Calculated properties

detailed balance with unit sticking on r2SCAN+rVV10//rev-vdW-DF2 gives SiH2Cl2 adsorbate on Ru/Si-terminated RuSi(110) in the CsCl structure (remark: the same calculation in rev-vdW-DF2 missed its lab check on binding energies; some starts fell apart, so it may be short-lived) a log10 of the desorption rate constant in s⁻¹ (200 °C) of -3.2, a log10 of the desorption rate constant in s⁻¹ (300 °C) of 0.2 and a log10 of the desorption rate constant in s⁻¹ (400 °C) of 2.6.